DFT results

Ba2HfBiO6 (space group C2/m) by mBEEF => near-Fermi-level density of states (DOS, window half-width ≈ 0.4 eV) 0.193 states/eV per atom